Calculated properties

## Cr5Si (Cmmm)
r²SCAN results
incompressibility: 95 GPa

## CaAl2Si2-type BaCd2As2
r2SCAN+rVV10 results
incompressibility: 53 GPa

## sodium iron double molybdate (C2/c)
r2SCAN+U results
incompressibility: 39 GPa

## α-cristobalite gallium phosphate
r²SCAN results
incompressibility: 19 GPa

## Ti8C7 (Fm-3m)
r²SCAN results
incompressibility: 238 GPa

## magnesium diselenite (Pbcn)
r²SCAN results
incompressibility: 64 GPa

## Ag3BiSe3 (R3c)
r2SCAN+rVV10 results
incompressibility: 35 GPa

## Pr2Pt3Ga5 (Ibam)
r²SCAN results
incompressibility: 122 GPa

## m-zirconium dioxide
r²SCAN results
incompressibility: 189 GPa
expt.: bulk modulus 210 GPa (ZrO2 type, 7-coordinated)

## Sr5Cr5O14 (R-3m)
r2SCAN+rVV10 results
incompressibility: 136 GPa

## Lu2O2S (P-3m1)
r2SCAN+rVV10 results
incompressibility: 141 GPa

## LiPd6As (I4/mmm)
r²SCAN results
incompressibility: 159 GPa

## LiMgVO4 (Cmcm)
r2SCAN+rVV10 results
incompressibility: 108 GPa

## Mn5GeSi2 (Cmcm)
r²SCAN results
incompressibility: 142 GPa

## K2TeSe2 (Cmc21)
r2SCAN+rVV10 results
incompressibility: 20 GPa

## NbV3O8 (P2/m)
r2SCAN+U results
incompressibility: 217 GPa

## Y5Sb4S (I4/m)
r²SCAN results
incompressibility: 68 GPa

## Sr3In2O6 (I4/mmm)
r²SCAN results
incompressibility: 106 GPa

## Li3MgAl2 (P21/m)
r2SCAN+rVV10 results
incompressibility: 36 GPa

## RbK3Os2O6 (P-3)
r²SCAN results
incompressibility: 27 GPa

## HfZn3 (Cmcm)
r²SCAN results
incompressibility: 115 GPa

## BaCaTe4 (P4/nbm)
r2SCAN+rVV10 results
incompressibility: 37 GPa

## AgSn2Sb3 (Cc)
r2SCAN+rVV10 results
incompressibility: 47 GPa

## EuHfN2 (R-3m)
r²SCAN results
incompressibility: 182 GPa